DFT results

Task: estimate the r²SCAN+D4+SOC result for ordered AgZnAl0.75Ga0.25Te3 [P1, no. 1].
Answer: CBM effective mass 0.13 m_0

Q: What does N12 give for NaCuP6O16 [C2/m, no. 12]?
A: The CBM effective mass is 0.74 m_0.

Q: What does DFT (PBEsol) give for Mg5VO6 [C2/m, no. 12]?
A: The CBM effective mass is 0.35 m_0.

Task: estimate the r²SCAN+D3(BJ) result for ordered In0.5Ga0.5S0.5Se0.5 [Cm, no. 8].
Answer: CBM effective mass 0.27 m_0

Q: What does HSE06+D3 give for a nanosheet of MoSSe [R3m, no. 160] (2 ML)?
A: The CBM effective mass is 0.44 m_0.

Task: estimate the optB88-vdW result for ordered ZnS0.75Te0.125Se0.125 [Pm, no. 6].
Answer: CBM effective mass 0.15 m_0

Q: What does rSCAN give for fluorite calcium fluoride?
A: The CBM effective mass is 0.55 m_0.

Q: What does DFT (PBEsol) give for CsLiSnCl6 [P312, no. 149]?
A: The CBM effective mass is 1.06 m_0.

Q: What does N12 give for Ba2MgS2I2 [I4/mmm, no. 139]?
A: The CBM effective mass is 0.52 m_0.

Task: estimate the DFT-LDA result for ordered Cd0.5Zn0.5S0.75Se0.25 [R3m, no. 160].
Answer: CBM effective mass 0.11 m_0

Q: What does r2SCAN meta-GGA give for Ba2Bi2LiAgS2Se4 [Amm2, no. 38]?
A: The CBM effective mass is 0.35 m_0.

Task: estimate the r2SCAN meta-GGA result for Ga5NPAs3 [Imm2].
Answer: CBM effective mass 0.07 m_0

Q: What does DFT-LDA give for YSO [Cmce, no. 64]?
A: The CBM effective mass is 0.50 m_0.

Q: What does HSE06 hybrid DFT give for Rb2HgGeSe4 [I-42m]?
A: The CBM effective mass is 0.45 m_0.

Task: estimate the r2SCAN meta-GGA result for Sr2P2O7 [C2/m].
Answer: CBM effective mass 0.51 m_0

Task: estimate the BEEF-vdW result for Ga2SiO5 [Cmcm, no. 63].
Answer: CBM effective mass 0.35 m_0